Simulation summary

Within AM05, Ag6AsPO6 (space group R3) (remark: doubtful: it includes the strain energy of another functional's geometry) is found to have a ΔH_mix relative to Ag3AsO3 (R3c) and Ag3PO3 (R3c) of 7.238 meV per atom.